Formula	Symmetry	System	Functional	Remark	Result
Mo<sub>3</sub>Si	Pm-3n	suspended (111)-oriented film, 0.74 nm in thickness,, 11 atomic layers, both faces Si-terminated, 300 K, current along [10-1], by projection on atomic spheres	r²SCAN	-	ballistic conductance projected onto layer 1 from the top (Si), normalised to the total 1.4 %; ballistic conductance projected onto layer 2 from the top (Mo), normalised to the total 26.4 %; ballistic conductance projected onto layer 3 from the top (Si), normalised to the total 0.6 %; ballistic conductance projected onto layer 4 from the top (Mo), normalised to the total 10.7 %; ballistic conductance projected onto layer 5 from the top (Si), normalised to the total 0.3 %; ballistic conductance projected onto layer 6 from the top (Mo), normalised to the total 19.3 %
zircon-type HfSiO<sub>4</sub>	-	nitrogen at an interstitial site	DD-RSH-CAM	a lower state may be missing; this method missed its lab check on levels	luminescence band width at 300 K for capture of an electron by the defect with charge 0 0.96 eV
non-polar orthorhombic (Pbcn) HfO2 with Sc on 6.25% of the cation sites and V on 6.25% of the cation sites	-	stress-free, one quasi-random Hf28Sc2V2O64 cell	r²SCAN	not checked against measurements	smallest of the three pseudocubic lattice parameters 4.877 Å; intermediate axis length of the pseudocubic unit cell 5.188 Å; length of the longest pseudocubic cell edge 5.725 Å
ScCl<sub>3</sub>* dissociation to ScCl<sub>2</sub>* and Cl* on the Al/Sc-terminated Al<sub>3</sub>Sc(111) surface at a preadsorbed CH<sub>3</sub> coverage of 8.6 nm⁻²	-	1.16 nm² cell	harmonic transition-state theory on RPBE//rev-vdW-DF2	the layer rearranges into a higher form than its reference, and a lower one may exist; only an estimate, as no saddle converged; may be too fast, as any rise to the separated fragments isn't counted	lg(k<sub>fwd</sub>/s⁻¹) at 200 °C -14.7; lg(k<sub>fwd</sub>/s⁻¹) at 300 °C -10.1; lg(k<sub>fwd</sub>/s⁻¹) at 400 °C -6.9